We ran r2SCAN+rVV10 on monoclinic BiBa₆P₃ (P2₁/m, no. 11) and found that its bulk over shear modulus is 2.47, its longitudinal sound speed is 3.10 km/s, its transverse sound speed is 1.59 km/s, its mean sound speed is 1.78 km/s, its Debye temperature is 155 K and its minimum lattice thermal conductivity is 0.30 W/(m K).

When tetragonal Ga₂CuNiCa (I4̄m2, no. 119) is calculated with r2SCAN meta-GGA, the wavelength (dip in reflectance) is 630 nm and the reflectance (dip in reflectance) is 51 %.

We ran r2SCAN meta-GGA on triclinic Ag₃MnI₆O₁₈ (P1̄, no. 2) and found that its other spins edge below the valence band top is 0.12 eV and its other spins edge above the conduction band bottom is 1.20 eV.

When cubic Gd₂C₃O₉ (I2₁3, no. 199) is calculated with r2SCAN meta-GGA, the effective density of valence states at 300 K is 1.3e+21 per cm³, the distance to the next valence band of its spin is 0.00 eV and the distance to the valence top of the other spin is 0.01 eV.

When monoclinic In₂SrBa₂ (C2/m, no. 12) is calculated with r2SCAN meta-GGA, the absorption of a small sphere in water (400 to 700 nm) is 25 μm²/μm³ and the absorption of a small sphere in water (700 to 1350 nm) is 7.0 μm²/μm³.

When SrCaSn (P-62m) is calculated with r2SCAN meta-GGA, the electron mass (in the ab plane) is 0.73 m_e and the electron mass (along c) is 0.039 m_e.

We ran r2SCAN+U on KCr(C2O4)2·2H2O (C2/m) and found that its gap slope with pressure is -38.1 meV/GPa, its computed gap slope with log volume is 0.74 eV, its log moment slope with log volume is 0.02 and its hydrostatic bulk modulus is 19.3 GPa.

When rhombohedral FeFrF₆ (R3̄m, no. 166) is calculated with r2SCAN+U, the computed least direct gap is 2.63 eV and the computed band gap with spin-orbit coupling is 2.49 eV.

We ran r2SCAN meta-GGA on orthorhombic CuCaSrGe₃ (Fmmm, no. 69) and found that its unscreened plasma energy of free electrons is 1.99 eV, its least unscreened plasma energy over polarisations is 1.50 eV, its lowest plasmon is 13.37 eV, its sunlight absorbed by an opaque piece is 57 %, its daylight through a 10 nm film is 23 % and its width of hyperbolic range is 0.00 eV.

We ran r2SCAN meta-GGA on LaCuGa2Al4 (P4/mmm) and found that its colour CIELAB (L*) is 79, its colour CIELAB (a*) is 1, its colour CIELAB (b*) is -3 and its colour CIELAB (C*) is 3.

When tetragonal Co₅MgSc₂B₂ (P4/mbm, no. 127) is calculated with r2SCAN meta-GGA, the formation energy is -0.32 eV/atom.

We ran r2SCAN meta-GGA on AgRhF4 (P21/c) and found that its bulk modulus is 65 GPa.